{"formula": "CrFeN₂", "sg": "I4̄2d", "xc": "r2SCAN", "shear modulus [GPa]": 61.2, "Young's modulus [GPa]": 166, "Poisson ratio": 0.36, "density [g/cm³]": 5.21, "hydrostatic bulk modulus [GPa]": 193, "universal anisotropy index": 0.39}
{"formula": "Au₄CuMg₃", "sg": "P4/mmm", "xc": "r2SCAN", "shear modulus [GPa]": 31.5, "Young's modulus [GPa]": 85.8, "Poisson ratio": 0.36, "density [g/cm³]": 11.5, "hydrostatic bulk modulus [GPa]": 104, "universal anisotropy index": 4.0}
{"formula": "GaZrCu₂", "sg": "P6₃/mmc", "xc": "r2SCAN", "shear modulus [GPa]": 64.8, "Young's modulus [GPa]": 169, "Poisson ratio": 0.30, "density [g/cm³]": 7.91, "hydrostatic bulk modulus [GPa]": 141, "universal anisotropy index": 0.01}
{"formula": "Co₂PrAs₂", "sg": "I4/mmm", "xc": "r2SCAN", "shear modulus [GPa]": 64.3, "Young's modulus [GPa]": 161, "Poisson ratio": 0.25, "density [g/cm³]": 8.08, "hydrostatic bulk modulus [GPa]": 104, "universal anisotropy index": 1.0}
{"formula": "BaLa₂Te₅O₁₄", "sg": "C2/c", "xc": "r2SCAN", "shear modulus [GPa]": 27.4, "Young's modulus [GPa]": 69.2, "Poisson ratio": 0.26, "density [g/cm³]": 5.77, "hydrostatic bulk modulus [GPa]": 47.5, "universal anisotropy index": 1.2}
{"formula": "BaSr4Ca", "sg": "P4/mmm", "xc": "r2SCAN", "shear modulus [GPa]": 6.2, "Young's modulus [GPa]": 15.9, "Poisson ratio": 0.28, "density [g/cm³]": 2.65, "hydrostatic bulk modulus [GPa]": 11.9, "universal anisotropy index": 7.8}
{"formula": "ordered CaHf₀.₅Ti₀.₅N₂", "sg": "P2/m", "xc": "r2SCAN", "shear modulus [GPa]": 142, "Young's modulus [GPa]": 340, "Poisson ratio": 0.19, "density [g/cm³]": 6.13, "hydrostatic bulk modulus [GPa]": 186, "universal anisotropy index": 0.04}
{"formula": "SnZnRuCo", "sg": "F4̄3m", "xc": "r2SCAN", "shear modulus [GPa]": 77.1, "Young's modulus [GPa]": 200, "Poisson ratio": 0.30, "density [g/cm³]": 9.99, "hydrostatic bulk modulus [GPa]": 163, "universal anisotropy index": 0.46}
{"formula": "Au₅Cu₄Pd", "sg": "P4/mmm", "xc": "r2SCAN", "shear modulus [GPa]": 30.1, "Young's modulus [GPa]": 84.9, "Poisson ratio": 0.41, "density [g/cm³]": 15, "hydrostatic bulk modulus [GPa]": 160, "universal anisotropy index": 8.3}
{"formula": "MnWNb₁₄", "sg": "P4/mmm", "xc": "r2SCAN", "shear modulus [GPa]": 40.4, "Young's modulus [GPa]": 112, "Poisson ratio": 0.39, "density [g/cm³]": 9.06, "hydrostatic bulk modulus [GPa]": 168, "universal anisotropy index": 0.81}
{"formula": "NbV2Ge6", "sg": "C222", "xc": "r2SCAN", "shear modulus [GPa]": 112, "Young's modulus [GPa]": 268, "Poisson ratio": 0.19, "density [g/cm³]": 7.71, "hydrostatic bulk modulus [GPa]": 145, "universal anisotropy index": 0.04}
{"formula": "Fe₅V₂SiB₂", "sg": "P4/mbm", "xc": "r2SCAN", "shear modulus [GPa]": 199, "Young's modulus [GPa]": 486, "Poisson ratio": 0.22, "density [g/cm³]": 7.39, "hydrostatic bulk modulus [GPa]": 292, "universal anisotropy index": 0.02}
{"formula": "Ga₂CaSiN₄", "sg": "I4̄2m", "xc": "r2SCAN", "shear modulus [GPa]": 76.3, "Young's modulus [GPa]": 198, "Poisson ratio": 0.30, "density [g/cm³]": 4.68, "hydrostatic bulk modulus [GPa]": 143, "universal anisotropy index": 3.7}
{"formula": "Au₃RhCa₄", "sg": "R3̄m", "xc": "r2SCAN", "shear modulus [GPa]": 24.9, "Young's modulus [GPa]": 65.4, "Poisson ratio": 0.32, "density [g/cm³]": 7.89, "hydrostatic bulk modulus [GPa]": 59.0, "universal anisotropy index": 0.09}
{"formula": "AlSr₂Si", "sg": "Amm2", "xc": "r2SCAN", "shear modulus [GPa]": 29.0, "Young's modulus [GPa]": 69.5, "Poisson ratio": 0.20, "density [g/cm³]": 3.13, "hydrostatic bulk modulus [GPa]": 38.0, "universal anisotropy index": 0.23}
{"formula": "Zn₃Ni₂Nb", "sg": "P4/mmm", "xc": "r2SCAN", "shear modulus [GPa]": 54.1, "Young's modulus [GPa]": 146, "Poisson ratio": 0.35, "density [g/cm³]": 8.66, "hydrostatic bulk modulus [GPa]": 164, "universal anisotropy index": 6.6}
{"formula": "SnPdNd", "sg": "P6̄2m", "xc": "r2SCAN", "shear modulus [GPa]": 45.2, "Young's modulus [GPa]": 117, "Poisson ratio": 0.30, "density [g/cm³]": 8.87, "hydrostatic bulk modulus [GPa]": 95.2, "universal anisotropy index": 0.16}
{"formula": "K₄GeO₃N₂H₄", "sg": "P2₁/c", "xc": "r2SCAN", "shear modulus [GPa]": 12.3, "Young's modulus [GPa]": 31.9, "Poisson ratio": 0.30, "density [g/cm³]": 2.51, "hydrostatic bulk modulus [GPa]": 26.5, "universal anisotropy index": 0.50}
{"formula": "CoLaGe₂", "sg": "Cmcm", "xc": "r2SCAN", "shear modulus [GPa]": 54.1, "Young's modulus [GPa]": 136, "Poisson ratio": 0.26, "density [g/cm³]": 7.34, "hydrostatic bulk modulus [GPa]": 93.1, "universal anisotropy index": 0.13}
{"formula": "Mn₂Mg₁₁O₁₃", "sg": "Immm", "xc": "r2SCAN+U", "shear modulus [GPa]": 120, "Young's modulus [GPa]": 290, "Poisson ratio": 0.21, "density [g/cm³]": 3.90, "hydrostatic bulk modulus [GPa]": 165, "universal anisotropy index": 0.17}
{"formula": "ordered Sr₀.₅Ca₀.₅IrSi", "sg": "P4mm", "xc": "r2SCAN", "shear modulus [GPa]": 42.4, "Young's modulus [GPa]": 98.5, "Poisson ratio": 0.16, "density [g/cm³]": 7.14, "hydrostatic bulk modulus [GPa]": 25.0, "universal anisotropy index": 5.8}
{"formula": "Li2MnO2", "sg": "P-3m1", "xc": "r2SCAN+U", "shear modulus [GPa]": 64.4, "Young's modulus [GPa]": 163, "Poisson ratio": 0.26, "density [g/cm³]": 3.65, "hydrostatic bulk modulus [GPa]": 115, "universal anisotropy index": 0.64}
{"formula": "NiRh3Ga", "sg": "Cmcm", "xc": "r2SCAN", "shear modulus [GPa]": 87.9, "Young's modulus [GPa]": 234, "Poisson ratio": 0.33, "density [g/cm³]": 11.1, "hydrostatic bulk modulus [GPa]": 228, "universal anisotropy index": 2.0}
{"formula": "ZnRh₅Y₆", "sg": "Immm", "xc": "r2SCAN", "shear modulus [GPa]": 37.8, "Young's modulus [GPa]": 101, "Poisson ratio": 0.34, "density [g/cm³]": 7.58, "hydrostatic bulk modulus [GPa]": 106, "universal anisotropy index": 0.01}
{"formula": "Zn₄MoTa", "sg": "F4̄3m", "xc": "r2SCAN", "shear modulus [GPa]": 110, "Young's modulus [GPa]": 274, "Poisson ratio": 0.24, "density [g/cm³]": 10.6, "hydrostatic bulk modulus [GPa]": 178, "universal anisotropy index": 0.02}
{"formula": "RuCrCaP₂", "sg": "I4̄m2", "xc": "r2SCAN", "shear modulus [GPa]": 77.3, "Young's modulus [GPa]": 183, "Poisson ratio": 0.19, "density [g/cm³]": 5.30, "hydrostatic bulk modulus [GPa]": 92.0, "universal anisotropy index": 0.45}
{"formula": "SnPd₅", "sg": "C2/m", "xc": "r2SCAN", "shear modulus [GPa]": 45.6, "Young's modulus [GPa]": 126, "Poisson ratio": 0.38, "density [g/cm³]": 11.5, "hydrostatic bulk modulus [GPa]": 174, "universal anisotropy index": 1.5}
{"formula": "MnCeSi₂", "sg": "Cmcm", "xc": "r2SCAN", "shear modulus [GPa]": 64.9, "Young's modulus [GPa]": 155, "Poisson ratio": 0.20, "density [g/cm³]": 5.59, "hydrostatic bulk modulus [GPa]": 84.6, "universal anisotropy index": 0.08}
{"formula": "Zn₅IrRh₂", "sg": "I4/mmm", "xc": "r2SCAN", "shear modulus [GPa]": 72.6, "Young's modulus [GPa]": 193, "Poisson ratio": 0.33, "density [g/cm³]": 11.2, "hydrostatic bulk modulus [GPa]": 185, "universal anisotropy index": 1.8}
{"formula": "BaSrGa2Ge2", "sg": "P63/mmc", "xc": "r2SCAN", "shear modulus [GPa]": 36.8, "Young's modulus [GPa]": 87.9, "Poisson ratio": 0.19, "density [g/cm³]": 5.36, "hydrostatic bulk modulus [GPa]": 47.2, "universal anisotropy index": 0.30}
{"formula": "VHf₆Sb₂", "sg": "P6̄2m", "xc": "r2SCAN", "shear modulus [GPa]": 47.7, "Young's modulus [GPa]": 126, "Poisson ratio": 0.32, "density [g/cm³]": 11.9, "hydrostatic bulk modulus [GPa]": 118, "universal anisotropy index": 1.3}
{"formula": "chalcopyrite MgGeSb₂", "xc": "r2SCAN+rVV10", "shear modulus [GPa]": 20.4, "Young's modulus [GPa]": 53.5, "Poisson ratio": 0.31, "density [g/cm³]": 4.55, "hydrostatic bulk modulus [GPa]": 46.2, "universal anisotropy index": 0.72}